{"formula": "MgBe₂Te₃", "sg": "Cc, monoclinic", "xc": "r2SCAN+rVV10", "energy of formation [eV per atom]": -0.60}
{"formula": "ordered Ga₀.₂₅Al₀.₇₅Sb", "sg": "P-43m, cubic", "xc": "r2SCAN+rVV10", "energy of formation [eV per atom]": -0.23}
{"formula": "Ba₆Mg₂MnZrMo₂O₁₈", "sg": "I4/mmm, tetragonal", "xc": "r2SCAN+U", "energy of formation [eV per atom]": -2.93}
{"formula": "Ta₄FeSiB₂", "sg": "I4/mcm, tetragonal", "xc": "r2SCAN", "energy of formation [eV per atom]": -0.69}
{"formula": "La₆(NH₂)₂As₅", "sg": "P2₁/c, monoclinic", "xc": "r2SCAN+D4", "energy of formation [eV per atom]": -1.32}
{"formula": "YAl₄N₅", "sg": "R3m, rhombohedral", "xc": "r2SCAN", "energy of formation [eV per atom]": -1.52}
{"formula": "Ho2Te5", "sg": "Cmcm", "xc": "r2SCAN+rVV10", "energy of formation [eV per atom]": -1.19}
{"formula": "Mn5As4", "sg": "P-43m", "xc": "r2SCAN", "energy of formation [eV per atom]": -0.33}
{"formula": "NaHf₂SnB₃", "sg": "P-6m2, hexagonal", "xc": "r2SCAN", "energy of formation [eV per atom]": -0.73}
{"formula": "Ga₁₅TiSn₇IrO₄₀", "sg": "P1, triclinic", "xc": "r2SCANh", "energy of formation [eV per atom]": -1.95}
{"formula": "Sc₃Ti₄WN₈", "sg": "R-3m, rhombohedral", "xc": "r2SCAN", "energy of formation [eV per atom]": -1.80}
{"formula": "HfSiAs", "sg": "Pnma, orthorhombic", "xc": "r2SCAN", "energy of formation [eV per atom]": -0.71}